compound, symmetry, case, functional, remark, result, measured
rhombohedral LAO, -, "interstitial He (Heᵢ) diffusion, net charge 0", DFT-r2SCAN, -, 3D migration barrier 0.92 eV, -
SiC, -, "Zr migration by the interstitial mechanism, 3C, charge +2", DFT-r2SCAN, "If the spin changes on the way, to 2 unpaired electrons, the barrier in r2SCAN could be as low as 1.84 eV; this method missed its lab check", 3D migration barrier 1.96 eV, -
gallium nitride, -, "interstitial Na (Naᵢ) diffusion, singly positive", RPA+ on HSE06's orbitals, this method missed its lab check, activation energy for migration along [0 0 1] 2.54 eV, -
hcp titanium, -, interstitial O (Oᵢ) diffusion, DFT-r2SCAN, -, 3D migration barrier 2.25 eV, -
PtBa₄O₆, R-3c, "migration of the Ba vacancy, ion charge: 2, path: the easiest", HSE06 on a learned potential's paths, -, migration energy 1.19 eV, -
copper, -, V_Cu-mediated Pd_Cu diffusion, DFT-r2SCAN, -, 3D migration barrier 0.96 eV; energy at the top of the highest solute-atom jump 0.96 eV; E_a for diffusion 2.10 eV; vacancy formation energy E_f 1.18 eV; solute-vacancy binding energy (positive = attractive) 0.04 eV, "Cu (Fm-3m): activation energy of diffusion 2.36 eV (for Pd, at 0.79-0.98 of melting point)"
α-quartz germania, -, "V_O-mediated F_O diffusion, singly positive", DFT-HSE06, -, 3D migration barrier 3.64 eV; energy at the top of the highest solute-atom jump 2.46 eV, -
aluminum nitride, -, "interstitial Ni (Niᵢ) diffusion, net charge 0", RPA+ on r²SCAN's orbitals, this method missed its lab check, migration energy barrier E_m within the (0 0 1) plane 0.95 eV, -
zincblende boron arsenide, -, "interstitial O (Oᵢ) diffusion, net charge 0", RPA+ on r²SCAN's orbitals, this method missed its lab check, 3D migration barrier 2.40 eV, -
germanium, -, "interstitial Mn (Mnᵢ) diffusion, doubly positive, unpaired electrons: 5", DFT-r2SCAN, -, 3D migration barrier 0.50 eV, -
zinc oxide, -, "V_Zn-mediated Ga_Zn diffusion, singly negative", DFT-HSE06, -, 2D migration barrier in the (0 0 1) plane 1.55 eV; energy at the top of the highest solute-atom jump 1.55 eV, -
magnesium oxide, -, "interstitial Fe (Feᵢ) diffusion, net charge 0, unpaired electrons: 2", DFT-HSE06, -, 3D migration barrier 0.09 eV, -